Computed values

N,N'-di-tert-butylacetamidine adsorbed on α-cristobalite SiO2(101) with 4.9 single silanols per nm², 0.61 intact molecules per nm²
functional: rev-vdW-DF2//r2SCAN+rVV10
remark: the same calculation in r2SCAN+rVV10 missed its lab check
ΔE_ads (negative means binding): -1.13 eV

EtCOOH adsorbed on Si(100)-(2×1), with one OH and one H on each dimer, and every OH on the same side of the row, 0.85 intact molecules per nm²
functional: ωB97M-V//r2SCAN+rVV10
remark: not checked against measurements; at best metastable, as a reacted form is lower in r2SCAN+rVV10
ΔE_ads (negative means binding): -0.78 eV